DFT results

r²SCAN-D4//ωB97X-D3(BJ) gives the gas-phase ion-pair formation e⁻ + RhCp(CNMe) → Rh(CNMe)⁺ + Cp⁻ + e⁻ (CNMe: methyl isocyanide) (remark: not checked against measurements; a ground state's spin is unsure) a thermochemical threshold energy at 0 K of 8.04 eV.

r²SCAN on r²SCAN+rVV10 geometries predicts that a surface O atom (bonded to Ga, Zn and In, and to In of the adsorbate; 1.8 Å below the adsorbate-free surface's top heavy atom) beside intact adsorbed InCl3 on bare amorphous InGaZnO4 (coverage 0.86 per nm²) (remark: one small patch, and a learned potential made the glass) has a Bader charge of O (ground state) of -1.29 e and a Bader charge of O (with the core hole, counting its charge) of -0.81 e.

ωB97M-V//ωB97X-D3(BJ) predicts that Ni(CO)3⁻(g) → Ni(CO)2⁻(g) + CO(g) (remark: not checked against measurements; the double hybrid and the other functionals disagree) has a dissociation energy at 0 K of 1.71 eV.

rev-vdW-DF2 with HSE06 band edges gives Au on Ti's site in rutile TiO2 [P42/mnm] (with the pure elements as reservoirs) (remark: not checked against measurements) a formation energy with Fermi level in mid gap of 10.42 eV and a most stable charge with Fermi level in mid gap of -1 e.

B2GP-PLYP-D3(BJ)//ωB97X-D3(BJ) gives the gas-phase ion-pair formation e⁻ + Ti(SMe)4 → Ti(SMe)3⁺ + SMe⁻ + e⁻ (remark: not checked against measurements) a thermochemical threshold energy at 0 K of 8.22 eV.

ωB97M(2)//PBE0-D3(BJ) gives the gas-phase reaction Pd(acnac)2 → Pd(acnac) + acnac (acnac: 4-methylamino-3-penten-2-onato) (remark: not checked against measurements) a bond dissociation enthalpy at 298 K of 384.0 kJ/mol.

PBEsol + Boltzmann transport with a constant relaxation time gives Be12Co [I4/mmm, #139] (r2SCAN-optimized geometry) (remark: the same calculation in r2SCAN missed its lab check on Hall coefficients for a constant mean free path) an ordinary weak-field Hall coefficient at 295 K (negative if electron-like) (field along a) of 7.18 ×10⁻¹⁰ m³/C, an ordinary weak-field Hall coefficient at 295 K (negative if electron-like) (field along c) of -1.35 ×10⁻¹⁰ m³/C and an ordinary weak-field Hall coefficient at 295 K (negative if electron-like) (averaged over directions) of 4.33 ×10⁻¹⁰ m³/C.

PBE0-D3(BJ)//ωB97X-D3(BJ) predicts that the gas-phase dissociation GaH3(thf) → GaH3 + THF (thf: tetrahydrofuran) (remark: not checked against measurements) has a bond dissociation energy at 0 K of 0.68 eV.

ωB97X-D3(BJ) predicts that gaseous NF2Cl (name: chlorodifluoroamine) has a zero-point energy of 0.253 eV.

a collision-limit estimate on ωB97M-V//PBE0-D3(BJ) predicts that the gas-phase reaction Ta(NEt)H3 → Ta(NEt)H2 + H (remark: not checked against measurements) has a log10 of an upper bound on the high-pressure rate constant in s⁻¹ (200 °C) of -20.3, a log10 of an upper bound on the high-pressure rate constant in s⁻¹ (300 °C) of -13.8 and a log10 of an upper bound on the high-pressure rate constant in s⁻¹ (400 °C) of -9.3.

ωB97M-V//ωB97X-D3(BJ) predicts that the gas-phase dissociative ionization e⁻ + OSiMe3 → Si(O)Me2⁺ + CH3 + 2 e⁻ (parent molecule: trimethylsiloxyl radical) (remark: not checked against measurements) has a thermochemical threshold energy at 0 K of 10.49 eV.

r²SCAN gives Ge-doped polar orthorhombic (Pca2_1) ZrO2 with Ge on 6.25% of the cation sites and uncompensated vacancies on 3.12% of the O sites (zero pressure, single Zr30Ge2O62 SQS realization, uniform (no nucleation or domain walls) switching via Pbcm with through-plane O displacement past the cations) (remark: not checked against measurements) a switching barrier of 133.9 meV per formula unit, an energy of the reversed state relative to the start, with the dopants left in place of -1.3 meV per formula unit and a spontaneous polarization (half the charge switched along c) of 73.5 μC/cm².

PBEsol on r²SCAN geometries gives the (111) extrinsic stacking fault in GaP [F-43m, #216] a step in an electron's potential energy across the fault (going towards the cation face) of -0.012 eV.

ωB97M-V without VV10//ωB97X-D3(BJ) predicts that gaseous CoCl2(NH3) (name: amminedichlorocobalt) (remark: not checked against measurements) has a mean static electronic polarizability of 10.1 Å³.

ωB97M-V/C-PCM//B3LYP-D4 gives the aqueous cleavage of the Si-N bond of Si(SiH3)(NH2)2-NHSiH3 (a cluster model of silicon-rich nitride) by OH⁻ (extra explicit waters: 3, etchant: 1 M, mechanism: associative) (remark: this method missed its lab check; ωB97M-V's Si-N barriers are far below those from measured etch rates) a Gibbs energy barrier at 25 °C (largest rise from the reactants or any minimum reached first) of 55.2 kJ/mol and a log10 of the Eyring rate per bond in s⁻¹ (25 °C, 1 mol/L of etchant) of 3.1.

HSE06-D3(BJ)//r²SCAN+rVV10 predicts that the etch step (*Si)SiHCl2 + HCl(g) → *SiH + SiHCl3(g) (HCl breaking the last Si-Si back bond) on Si(111), with one H on each top Si atom (1.15 nm² cell) (remark: r2SCAN+rVV10 missed its lab check on barriers) has an activation barrier (from the adsorbed state) of 1.66 eV, a transition-state energy (relative to the separated reactants) of 1.42 eV, a reverse barrier (from the adsorbed products) of 2.14 eV and an overall barrier (largest rise from any state to a later one, desorption included) of 1.66 eV.